First-principles data

the reaction SiHN(C(CH3)(NCH3))(CH3)* → Me-amd* + SiH* on Ni-terminated δ-Ni2Si(100) (axes b < a < c), Me-amd: N,N'-dimethylacetamidinate
functional: r2SCAN+rVV10//rev-vdW-DF2
remark: the same calculation in rev-vdW-DF2 missed its lab check
intrinsic activation energy of the surface step, from the adsorbed reactant: 0.86 eV

SiH3SiH2(ads) → SiH3(ads) + SiH2(ads) on NbSi2(10-12) with Si termination
functional: r2SCAN+rVV10//rev-vdW-DF2
remark: the same calculation in rev-vdW-DF2 missed its lab check; the surface itself rearranges; the barrier may be far too high, as the path may not begin at the reactant's lowest pose
intrinsic activation energy of the surface step, from the adsorbed reactant: 0.93 eV

reaction Mo((CH3)3CN)2(N(CH3)2)2* → Mo(CH3C(CH2)(CH3)N)((CH3)3CN)(N(CH3)2)2* + H* on Si-terminated hexagonal MoSi2(10-11)
functional: RPBE//rev-vdW-DF2
remark: a lower path, on which other bonds change too, may exist; the reactant is unbound in this method, so this means little
intrinsic activation energy of the surface step, from the adsorbed reactant: 2.15 eV

dissociation step *CCHCHCC → *CHCHCC + *C on the (110) facet of RhAl terminated by both Al and Rh
functional: rev-vdW-DF2
remark: this method missed its lab check; the barrier may be too low, as DFT didn't follow the whole path
intrinsic activation energy of the surface step, from the adsorbed reactant: 2.02 eV

elementary step MoO2(NH)Br* → MoO2(NH)* + Br* on β-Mo2N(001) (Mo/N termination)
functional: optB88-vdW//rev-vdW-DF2
remark: the same calculation in rev-vdW-DF2 missed its lab check; the program warned about an electronic state
intrinsic activation energy of the surface step, from the adsorbed reactant: 0.07 eV

BCl3* → BCl2* + Cl* on Mo(321) precovered with 23.4 B/nm², in-plane cell area 1.11 nm²
functional: r2SCAN+rVV10//rev-vdW-DF2
remark: the same calculation in rev-vdW-DF2 missed its lab check on clean surfaces' barriers; the surface itself rearranges; the layer rearranges into a lower form than its reference; an adsorbed state may be short-lived; the layer has a lower arrangement that the search missed; the saddle has no imaginary mode on a rigid slab; counts from the reactant's rearranged layer
intrinsic activation energy of the surface step, from the adsorbed reactant: 0.03 eV

the reaction HF* → F* + H* on Co(0001)
functional: RPBE//rev-vdW-DF2
intrinsic activation energy of the surface step, from the adsorbed reactant: 0.73 eV
TS energy vs. gas-phase reactant: 0.68 eV

CH3CHCHC* → CH2CHCHC* + H* on Co/Si-terminated CoSi(100)
functional: optB88-vdW//rev-vdW-DF2
remark: the same calculation in rev-vdW-DF2 missed its lab check
intrinsic activation energy of the surface step, from the adsorbed reactant: 1.09 eV

the reaction CH2NH* → CHNH* + H* on Ni(111)
functional: optB88-vdW//rev-vdW-DF2
remark: the same calculation in rev-vdW-DF2 missed its lab check
intrinsic activation energy of the surface step, from the adsorbed reactant: 0.31 eV
TS energy vs. gas-phase reactant: -0.93 eV

reaction Si(CH3)3(OC(CF3)(CHC(CF3)(O)))* → hfac* + Si(CH3)3* on Cu(111), hfac: hexafluoroacetylacetonate
functional: optB88-vdW//rev-vdW-DF2
remark: the same calculation in rev-vdW-DF2 missed its lab check
intrinsic activation energy of the surface step, from the adsorbed reactant: 1.48 eV
TS energy vs. gas-phase reactant: 0.47 eV

reaction WHCp2* → WCp2* + H* on W(110)
functional: rev-vdW-DF2
remark: this method missed its lab check
intrinsic activation energy of the surface step, from the adsorbed reactant: 0.14 eV

the reaction Ni(PF3)3* → Ni(PF3)2* + PF3* on Ni/Si-terminated NiSi(111)
functional: optB88-vdW//rev-vdW-DF2
remark: the same calculation in rev-vdW-DF2 missed its lab check; an earlier saddle may be higher
intrinsic activation energy of the surface step, from the adsorbed reactant: 0.52 eV